Simulation summary

Ti4GaSn [P-6m2, No. 187]; HSE06; lowest optical phonon frequency at Γ (imaginary shown as negative): 102.2 cm-1
Ta5Rh [P4/mmm, No. 123], +2% (001) biaxial strain; PBEsol; calculated band gap: 0.00 eV
TiSnO4 [I-4m2], +4.5% biaxial strain in the (001) plane; rigid-ion Morse (force field); total energy per atom referenced to zero strain: 47.30 meV per atom; mean in-plane stress (negative in compression): 12.81 GPa
TaNbCu3Al3 [P4mm, No. 99], +3% (001) biaxial strain; PBEsol; DOS within ~0.2 eV of EF: 0.548 states/eV per atom; total energy per atom referenced to zero strain: 15.56 meV per atom; mean in-plane stress (negative in compression): 5.321 GPa
PbMg3SeTe3 [Pmm2, No. 25]; PBEsol; εs: 9.5
Ga2Al3P3As2 [Imm2]; PBEsol; atomic volume: 21.3 Å3/atom
NbS2 [C2/m]; EV93; DOS within ~0.4 eV of EF: 0.521 states/eV per atom
MgGe2S2Se [I4/mmm, No. 139]; HSE06; calculated band gap: 0.87 eV
Be4TeO3 [Amm2]; TM; atomic volume: 10.3 Å3/atom
HgCd3Te4 [I-42m, No. 121]; r2SCAN; density: 6.162 g cm⁻³; average nearest-neighbor distance ⟨dNN⟩: 2.840 angstrom; cell parameter a: 6.561 angstrom; cell length c: 13.12 angstrom; mean distance d_avg of the 4 nearest atoms from the Hg site: 2.849 angstrom
Ca4HfGe3O12 [P-1, No. 2]; WC (remark: doubtful: it includes the strain energy of another functional's geometry); formation energy from the elements: -2.68 eV/atom
Ba2HFI2 [P-4m2, No. 115]; PBEsol; formation energy from the elements: -2.21 eV/atom
SrLaAg2Ga2 [P-3m1, No. 164]; SevenNet-l3i5 (machine-learned potential); atomic volume: 25.7 Å3/atom
HfTi2C2N [P3m1]; TPSS (remark: doubtful: it includes the strain energy of another functional's geometry); formation energy from the elements: -1.31 eV/atom
BaSrZnAs2 [Cmc21, No. 36]; PET-OMat-S (machine-learned potential); lowest optical phonon frequency at Γ (imaginary shown as negative): 55.82 cm-1
YTi2Ge2 [I4/mmm]; r2SCAN; room-temperature resistivity: 28.4 μΩ-cm